Simulation summary

At the DFT-r2SCAN level, Ti₃NbAl₂N₂ in P3m1, trigonal shows an E_f of -1.19 eV per atom.